crystal & functional & remark & result \\
\hline
single Al adatom on the adsorbate-free Ti-terminated TiN(111) face & transition-state theory on r2SCAN+rVV10 with rev-vdW-DF2's prefactor & this method missed its lab check on barriers; the program warned about an electronic state; the slab's magnetism may be an artefact; only a scale, as the barrier is under 3 kT & surface-diffusion hop rate per path, lowest-barrier direction, 400 °C 3.8e+11 s⁻¹ \\
a single Al adatom on Mo(110) & transition-state theory on r2SCAN+rVV10 & this method missed its lab check on barriers & surface-diffusion hop rate per path, lowest-barrier direction, 25 °C 16000 s⁻¹; surface-diffusion hop rate per path, lowest-barrier direction, 100 °C 780000 s⁻¹; surface-diffusion hop rate per path, lowest-barrier direction, 250 °C 6.7e+07 s⁻¹; surface-diffusion hop rate per path, lowest-barrier direction, 400 °C 7.9e+08 s⁻¹ \\
single Mo adatom on W(110) with Mg in a quarter of its top layer & transition-state theory on PBEsol with r2SCAN+rVV10's prefactor & not checked against measurements; the added element's arrangement is assumed & surface-diffusion hop rate per path, lowest-barrier direction, 25 °C 1.7e-27 s⁻¹; surface-diffusion hop rate per path, lowest-barrier direction, 100 °C 1.8e-19 s⁻¹; surface-diffusion hop rate per path, lowest-barrier direction, 250 °C 2.6e-10 s⁻¹; surface-diffusion hop rate per path, lowest-barrier direction, 400 °C 3.2e-05 s⁻¹ \\
single Sb atom adsorbed on Co(0001) & transition-state theory on RPBE & the same calculation in r2SCAN+rVV10 missed its lab check on barriers; only a scale, as the barrier is under 3 kT & surface-diffusion hop rate per path, lowest-barrier direction, 25 °C 3.1e+11 s⁻¹; surface-diffusion hop rate per path, lowest-barrier direction, 100 °C 4e+11 s⁻¹; surface-diffusion hop rate per path, lowest-barrier direction, 250 °C 5.4e+11 s⁻¹; surface-diffusion hop rate per path, lowest-barrier direction, 400 °C 6.4e+11 s⁻¹ \\
single W adatom on Ru(0001) with Ta in a quarter of its top layer & transition-state theory on PBEsol with r2SCAN+rVV10's prefactor & not checked against measurements; the added element's arrangement is assumed & surface-diffusion hop rate per path, lowest-barrier direction, 25 °C 5.3e-17 s⁻¹; surface-diffusion hop rate per path, lowest-barrier direction, 100 °C 3.1e-11 s⁻¹; surface-diffusion hop rate per path, lowest-barrier direction, 250 °C 0.00012 s⁻¹; surface-diffusion hop rate per path, lowest-barrier direction, 400 °C 0.54 s⁻¹ \\
single Rh adatom on a pseudomorphic Ru monolayer on Rh(111) & transition-state theory on RPBE with PBEsol's prefactor & not checked against measurements; the added element's arrangement is assumed & surface-diffusion hop rate per path, lowest-barrier direction, 25 °C 3.1e+06 s⁻¹; surface-diffusion hop rate per path, lowest-barrier direction, 100 °C 4.9e+07 s⁻¹; surface-diffusion hop rate per path, lowest-barrier direction, 250 °C 1.2e+09 s⁻¹; surface-diffusion hop rate per path, lowest-barrier direction, 400 °C 6.6e+09 s⁻¹ \\
single Cu atom adsorbed on Al(111) & transition-state theory on r2SCAN+rVV10 & this method missed its lab check on barriers; only a scale, as the barrier is under 3 kT & surface-diffusion hop rate per path, lowest-barrier direction, 25 °C 6e+11 s⁻¹; surface-diffusion hop rate per path, lowest-barrier direction, 100 °C 8.1e+11 s⁻¹; surface-diffusion hop rate per path, lowest-barrier direction, 250 °C 1.1e+12 s⁻¹; surface-diffusion hop rate per path, lowest-barrier direction, 400 °C 1.3e+12 s⁻¹ \\
a single Ir adatom on Ir(111) with Ni in a quarter of its top layer & transition-state theory on PBEsol & not checked against measurements; the added element's arrangement is assumed & surface-diffusion hop rate per path, lowest-barrier direction, 25 °C 1.3 s⁻¹; surface-diffusion hop rate per path, lowest-barrier direction, 100 °C 400 s⁻¹; surface-diffusion hop rate per path, lowest-barrier direction, 250 °C 270000 s⁻¹; surface-diffusion hop rate per path, lowest-barrier direction, 400 °C 1e+07 s⁻¹ \\